Computed values

Within HSE, a Ge–S defect pair (Ge_Si–S_O) in α-quartz O2Si (q = +1, S = 1/2, approximately C1 symmetry) is found to have a total spin population on the Ge atoms of 0.00 electrons, a total spin population on the O atoms of 0.17 electrons, a total spin population on the S atoms of 0.83 electrons and a total spin population on the Si atoms of 0.00 electrons.